We ran r²SCAN on an In atom (neighbours O at 2.15, 2.26, 2.30 and 2.31 Å; nearest metal Zn at 3.13 Å; 3.27 Å from the defect) with the most spin in its sphere at an O vacancy holding one H (charge 0; as H on metal; the missing O was bonded to 2 In and 1 Ga; nearest metals Ga at 1.7 Å, In at 2.3 Å, In at 3.3 Å, Ga at 3.5 Å and Zn at 3.7 Å) in InGaZnO₄ (amorphous, quench rate = 270 K/ps) (remark: a learned potential made the glass; this form is never the stable one in HSE06) and found that its s-channel spin population in the atom's projector augmented-wave sphere is 0.222 electrons, its p-orbital spin population in the atom's PAW sphere is 0.084 electrons and its net spin of d character in the atom's projector augmented-wave sphere is -0.002 electrons.